Computed values

| formula | symmetry | case | functional | result |
|---|---|---|---|---|
| Ag₂BeGeSe₄ | I-4, No. 82 | electron transport | r²SCAN with spin–orbit coupling | peak thermoelectric power factor per relaxation time at 300 K 4.4 ×10¹⁰ W/(m K² s); peak thermoelectric power factor per relaxation time at 600 K 13 ×10¹⁰ W/(m K² s); peak thermoelectric power factor per relaxation time at 900 K 23 ×10¹⁰ W/(m K² s) |
| ThNI | P4/nmm, No. 129 | electron transport | r²SCAN with spin–orbit coupling | maximum PF/τ at 900 K with a Seebeck coefficient of at least 100 μV/K in magnitude 18 ×10¹⁰ W/(m K² s) |